Calculated properties

r2SCAN meta-GGA run on lanthanum palladium antimonide La₂Pd₆Sb (C2/m, No. 12) finished: modulus of rigidity = 28 GPa, tensile modulus = 78 GPa
r2SCAN with the gap of HSE06, with independent particles run on vanadium fluoride V₂F₇ (Imma, No. 74) finished: extinction coefficient k of the film at 365 nm = 0.22, n (film, λ = 365 nm) = 1.49
r2SCAN+rVV10 run on NdBO3 (Pnma) (remark: 4f levels left out) finished: calculated energy gap = 5.25 eV
strained cells' levels (r2SCAN, without spin-orbit coupling) run on ordered CuAlTe₁.₅Se₀.₅ (C2, No. 5) finished: hole deformation potential Ξh = 1.3 eV
DFT (PBEsol) run on Sr-Ni-In compound Sr₃Ni₄In₄ (I4̄3m, No. 217), (110) surface, without spin polarization finished: surface energy = 0.88 J m-2
r2SCAN meta-GGA run on Hf2Zn (I4/mmm) finished: modulus of rigidity = 65 GPa, tensile modulus = 166 GPa
r2SCAN meta-GGA run on Fe-Pd compound Fe₅Pd (P4/mmm, No. 123) finished: ρ_calc = 8.56 g/cm³, formation energy with respect to competing phases = 6 meV per atom, cohesive energy per atom = 4.61 eV per atom, D(EF) = 0.63 per eV per atom
r2SCAN+rVV10 run on bismuth scandium sulfide Bi₃ScS₆ (R3̄, No. 148), (112̄0) surface finished: surface energy = 0.41 J m-2
r2SCAN meta-GGA run on BeGeP2 (I-42d), (110) surface finished: ionization energy = 5.64 eV
HSE06 hybrid DFT run on nickel manganese oxide Ni₂Mn₃O₈ (Pmn2₁, No. 31) (remark: with a line 100% as strong at 481 cm⁻¹) finished: wavenumber of the most intense infrared band calculated with HSE06 = 466 cm⁻¹
strained cells' stresses (r2SCAN) run on HgIn₄P₄S (R3m, No. 160) finished: longitudinal elastic constant cl (input to AMSET) = 107 GPa
r2SCAN, of the electrons alone, at long wavelengths run on Nd₃Ga₅SiO₁₄ (P3, No. 143) finished: double refraction = 0.016, optical refractive index = 1.925
r2SCAN meta-GGA run on scandium sulfide Sc₂S (P4/nmm, No. 129) finished: largest site-resolved magnetic moment = 0.18 μB, magnetic polarization J = 0.07 T, unsigned degree of spin polarisation at EF = 11 %, energy by which FM order is favored over the best competing order = 13 meV per magnetic atom
r2SCAN meta-GGA run on hafnium germanide HfGe₂ (P6₂22, No. 180), (101̄3) surface (remark: perhaps lowered by a distortion) finished: surface energy = 1.45 J m-2
r2SCAN+rVV10 run on ordered Ag₂Te₀.₅S₂.₅ (P1̄, No. 2) finished: average volume per atom = 21.6 Å^3/atom
r2SCAN, from the Fermi surface run on Th-Re-Al compound ThRe₂Al₁₀ (Cmcm, No. 63) finished: mean free-carrier plasma frequency ωpl = 2.24 eV
r2SCAN+U run on copper tin oxide Cu₆SnO₈ (Fm3̄m, No. 225) finished: average volume per atom = 12.8 Å^3/atom
DFT (PBEsol) run on Lu-Co-Be compound LuCo₃Be₂ (P6/mmm, No. 191), (202̄1) surface finished: work function = 4.15 eV
Meep, on r2SCAN+U with the gap of HSE06 run on titanium vanadium oxide Ti₂VO₄ (C2/m, No. 12) finished: WGP ER (λ = 248 nm) = 9.0 dB, wire-grid transmission for the passed polarisation at 248 nm = 70 %
r2SCAN meta-GGA run on CuHgInTe3 (C2221) finished: average volume per atom = 32.0 Å^3/atom
HSE06+D3 run on Ba₃Sc₂O₅Cl₂ (I4/mmm, No. 139) finished: calculated energy gap = 5.20 eV
r2SCAN meta-GGA run on lanthanum titanium selenide LaTi₄Se₈ (R3̄m, No. 166) (remark: the magnetic order is undecided) finished: net magnetic moment μ = 0.22 Bohr magnetons per atom
r2SCAN+rVV10, from the optical spectrum run on Ho-Mg-In compound HoMgIn (P6̄2m, No. 189) finished: Drude plasma energy ħω_p = 1.88 eV
linear response in r2SCAN run on Li5Ca3Ag2 (P4/mbm) finished: λe-ph = 0.30
HSE06 hybrid DFT run on Ca₆GeO₈ (Fm3̄m, No. 225) finished: calculated energy gap = 4.37 eV
r2SCAN+U run on double perovskite Ba2NiMoO6 (Fm-3m) finished: mean sound velocity (Debye average) = 3.77 km s⁻¹, maximum sound velocity over all directions = 6.33 km s⁻¹, speed of the slowest acoustic mode in its slowest direction = 2.97 km s⁻¹, polycrystalline specific acoustic impedance ρv_L = 40.4 MRayl, amorphous limit of the lattice thermal conductivity at 300 K from the Cahill model = 1.10 W m⁻¹ K⁻¹
r2SCAN, for the best-conducting or the mean polarisation run on lacunar spinel GaTa₄Se₈ (remark: above a zero of ε1 at 0.50 eV that is too damped to count) finished: lowest plasmon energy (best-conducting or mean polarization) = 20.64 eV
r2SCAN meta-GGA run on Mg3NF3 (Pm-3m) finished: lattice thermal conductivity along the a axis at 300 K from the Boltzmann transport equation with r2SCAN = 19.35 W m⁻¹ K⁻¹, b-axis lattice thermal conductivity at 300 K from the Boltzmann transport equation with r2SCAN = 19.35 W m⁻¹ K⁻¹, lattice thermal conductivity along [001] at 300 K obtained by solving the BTE with r2SCAN force constants = 19.35 W m⁻¹ K⁻¹, thermal-conductivity-weighted median phonon mean free path at 300 K from r2SCAN BTE calculations = 34.2 nm, isotopically pure average lattice thermal conductivity at 300 K (r2SCAN, BTE) = 19.88 W m⁻¹ K⁻¹, four-phonon scattering fraction for heat-carrying modes at 300 K from the Boltzmann transport equation with r2SCAN = 16.0 %
r2SCAN meta-GGA run on silver chromium oxide Ag₂Cr₂O₇ (P1̄, No. 2) finished: net magnetic moment μ = 0.00 Bohr magnetons per atom
r2SCAN+rVV10 run on NaCd2Bi2 (P4/nmm) finished: net magnetic moment μ = 0.00 Bohr magnetons per atom
r2SCAN+rVV10 run on potassium indium telluride K₂In₂Te₃ (C2/m, No. 12) finished: ρ_calc = 4.40 g/cm³, formation energy with respect to competing phases = -21 meV per atom, cohesive energy per atom = 2.97 eV per atom
r2SCAN+U run on double perovskite Sr₂CuTeO₆ finished: phonon mean free path at 50% cumulative lattice thermal conductivity at 300 K (BTE, r2SCAN+U) = 11.7 nm, four-phonon scattering fraction for heat-carrying modes at 300 K from the Boltzmann transport equation with r2SCAN+U = 13.1 %